GGA-PBEsol gives the calcium manganese chloride CaMnCl4 [P2/m] a net magnetization of 0.83 μ_B/atom. WC gives the barium iridium zinc oxide Ba2IrZnO6 [Fm-3m] a net magnetization of 0.24 μ_B/atom.